{"formula": "Ir27AuRh4", "sg": "Cmmm", "xc": "PBEsol", "DOS near E_F (about ±0.4 eV) [states/eV per atom]": 0.985}
{"formula": "ZrPtPd₂", "sg": "P4/mmm", "case": "Hf_Zr, 1 in 8", "xc": "optB88-vdW", "remark": "doubtful: the average over energy may be far from the value at the Fermi level itself, and can even change the other way", "DOS near E_F (about ±0.4 eV) [states/eV per atom]": 0.479}
{"formula": "Mn23C6", "sg": "Fm-3m", "xc": "r²SCAN", "remark": "doubtful", "DOS near E_F (about ±0.4 eV) [states/eV per atom]": 0.700, "spin polarization near the Fermi level [%]": 6.18, "maximum spin magnetic moment on a single atom [μB]": 3.490}
{"formula": "Nb₃WMo₄", "sg": "P4/mmm", "case": "Ta_Mo (8-fold site), 12.5% Ta", "xc": "r²SCAN+SOC", "DOS near E_F (about ±0.4 eV) [states/eV per atom]": 0.600}
{"formula": "EuMg₂Sb₂", "sg": "P3̄m1", "xc": "r²SCAN", "DOS near E_F (about ±0.4 eV) [states/eV per atom]": 1.034, "spin polarization near the Fermi level [%]": 98.59, "maximum spin magnetic moment on a single atom [μB]": 6.924}
{"formula": "ordered W₀.₅Mo₀.₅Pt", "sg": "P4/mmm", "xc": "PBEsol", "DOS near E_F (about ±0.4 eV) [states/eV per atom]": 0.793}
{"formula": "ordered HfSe₁.₅Te₀.₅", "sg": "C2/m", "xc": "OFR2", "DOS near E_F (about ±0.4 eV) [states/eV per atom]": 0.142}
{"formula": "Zr₂B", "sg": "R3m", "case": "neutral Vac_Zr (site 1 of 4), 24-atom cell", "xc": "LDA", "DOS near E_F (about ±0.4 eV) [states/eV per atom]": 0.825}